Computed values

K2InGaTe4 (potassium indium gallium telluride) (C2, No. 5) was studied in DFT-PBEsol, where its electron band mass equals 0.25 m0.
Ba2SrRuO6 (barium strontium ruthenium oxide) (Fm-3m, No. 225) was studied in optB88-vdW, where its ΔHf equals -2.55 eV/atom.